Simulation summary

[DFT (PBEsol)] CaMg2Pt9 (R-3m), neutral Mg vacancy, 36-atom cell (remark: doubtful: it relaxed to a cell whose proportions differ from the given one's by over 8%): electronic DOS in a window of about ±0.4 eV centered on the Fermi energy = 0.613 states/eV per atom
[hybrid DFT (HSE06)] Sc4Cu3Ag3 (Amm2): cell volume per atom = 17.9 Å3/atom
[DFT (r2SCAN)] Mg2ZrIr3 (Cmmm), (010) surface, 6.7 Å film: calculated band gap = 0.00 eV
[hybrid DFT (HSE06)] Hg2ZnTe3(1 0 0) surface (I-4m2), d_slab = 6.7 Å: calculated minimum direct band gap = 1.607 eV
[DFT (PBEsol)] CrVO4-type TlPO4, indium-for-thallium substitution, substituted fraction x = 1/6: ΔE_sub = -2.55 eV
[DFT (PBEsol)] PtAg3 (Pm-3m), calcium-for-silver substitution, substituted fraction x = 1/24: electronic DOS in a window of about ±0.4 eV centered on the Fermi energy = 0.296 states/eV per atom
[hybrid DFT (HSE06)] HgGaSbTe(11-20) surface (R3m), d_slab = 6.6 Å: ionization potential (IP) = 5.26 eV
[HSE12s] BaMgGe(1 1 0) surface (P2_13), d_slab = 10.2 Å: electron affinity = 2.04 eV
[DFT (r2SCAN)] CaMgP (I4/mmm), (100) surface, 6.1 Å film: work function = 3.37 eV
[OFR2] RuCuAl4 (I4/mmm), neutral aluminum vacancy, 24-atom simulation cell: electronic DOS in a window of about ±0.4 eV centered on the Fermi energy = 0.442 states/eV per atom
[DFT (LDA)] Ga6NP3As2 (Pm), neutral arsenic vacancy (site 1 of 2), 24-atom simulation cell (remark: doubtful): total spin moment ms of the cell = 0.000 μB, maximum site-projected spin moment = 0.000 μB
[hybrid DFT (HSE06)] Cs5CuBi2 (R-3m), neutral bismuth vacancy, pure-element reservoirs, 32-atom supercell (remark: doubtful: it includes the strain energy of another functional's geometry): energy of formation = 3.06 eV
[hybrid DFT (HSE06)] Sr2CaP4 (Fdd2), (010) surface, 4.3 Å film: electron affinity = 1.43 eV
[DFT (PBEsol)] NbRuCo (P6_3/mmc): lowest zone-centre optic mode frequency (negative when imaginary) = 123.0 cm⁻¹
[DFT (PBEsol)] SrMg8Zn4 (C2/m), neutral native magnesium interstitial, pure-element reservoirs, 26-atom supercell (remark: doubtful): energy of formation = 1.23 eV
[PET-OMat-S (machine-learned potential)] SrGaAlS4(1 0 0) surface (P4/nbm), d_slab = 11.0 Å: surface formation energy = 0.20 J m⁻²